First-principles data

Crystal & Space group & Method & Remark & Formation energy [eV atom⁻¹] \\
\hline
NbNiGe & Pnma & PBEsol & - & -0.58 \\
TiRhZn & Cmcm & r2SCAN & - & -0.63 \\
LaZrNi2Ge2 & P-3m1 & rev-vdW-DF2 & doubtful: it includes the strain energy of another functional's geometry & -0.80 \\
K$_{2}$Au$_{2}$ZrTe$_{4}$ & C222 & PBEsol & - & -0.73 \\
BaTa$_{2}$As$_{2}$O$_{11}$ & R-3m & r2SCAN+D3(BJ) & - & -2.45 \\
V3Mo2Pd & P4/mmm & PBEsol & - & -0.11 \\
Sn$_{3}$Ge$_{3}$Si$_{5}$C & Cm & MS-PBEl & doubtful: it includes the strain energy of another functional's geometry & 0.29 \\
LiLuTe$_{2}$ & P-3m1 & LDA & doubtful: it includes the strain energy of another functional's geometry & -1.24 \\
ZrTiN & Pmmn & r2SCAN+SOC & - & -1.36 \\
BaScAuSe$_{3}$ & P2$_{1}$/m & r2SCAN & - & -1.62 \\
ordered Bi$_{4}$Se$_{2.5}$S$_{0.5}$ & C2/m & rev-vdW-DF2 & - & -0.29 \\
NdZnAsO & P4/nmm & PBEsol & - & -1.80 \\
HfIrAl2 & Cmcm & rev-vdW-DF2 & doubtful: it includes the strain energy of another functional's geometry & -0.78 \\
Ga$_{2}$Al$_{2}$NP$_{3}$ & R3m & r2SCAN+D3(BJ) & - & -0.60 \\
Ag$_{2}$CuNTe$_{4}$ & P-42$_{1}$m & PET-MAD-S 1.6 (machine-learned potential) & - & 0.28 \\
Hf$_{3}$Co$_{6}$B$_{3}$SiGe$_{2}$ & Fmm2 & PET-OMat-S (machine-learned potential) & - & -0.57 \\
Ta3NbV6Si6 & Amm2 & vdW-DF2 & - & -0.34 \\
Ca3AuIn3Ge2 & P-62m & optB88-vdW & doubtful: it includes the strain energy of another functional's geometry & -0.61 \\
Pt6Cu8SnPb & P-1 & r2SCAN+rVV10 & doubtful: it includes the strain energy of another functional's geometry & -0.15 \\
Bi$_{4}$YIn$_{3}$O$_{12}$ & P1 & PBEsol & - & -1.71 \\
CaPdSeO$_{6}$ & P312 & PBEsol & - & -1.28 \\
YLuBiSbO$_{8}$ & C2 & SevenNet-0 (machine-learned potential) & - & -2.22 \\
Pd2AsTe & P-6m2 & r2SCAN+SOC & - & -0.29 \\
Ra$_{2}$ScSbO$_{6}$ & Fm-3m & PBEsol & - & -2.73 \\
SnPt$_{3}$S$_{2}$Se$_{6}$ & Pm & rVV10 & - & -0.37 \\
Pt$_{2}$AuCu & P6$_{3}$/mmc & r2SCAN & - & -0.08 \\
Mo$_{2}$As$_{3}$ & C2/m & LDA & doubtful: it includes the strain energy of another functional's geometry & -0.29 \\
Lu2VBiO8 & I-4 & AM05 & doubtful: it includes the strain energy of another functional's geometry & -2.43 \\
Zr6MnInBi & P-6 & PET-OMat-S (machine-learned potential) & - & -0.26 \\
AgCu & Cmmm & PBEsol & - & 0.07 \\
Zn$_{6}$S$_{5}$Se & C222 & SG4 & - & -0.72 \\
Cu2ZnIn2Se4S & Cm & PBEsol & - & -0.47 \\